Computed values

Task: estimate the r2SCAN result for Rb3Au2Br (I4/mmm).
Answer: volume 42.0 Å³/atom